{"formula": "Cu3(PO4)2", "sg": "P21/c", "xc": "HSE06", "calculated band gap [eV]": 3.70}
{"formula": "AlFNaO4V", "sg": "C2/c, #15", "xc": "HSE06", "calculated band gap [eV]": 4.81}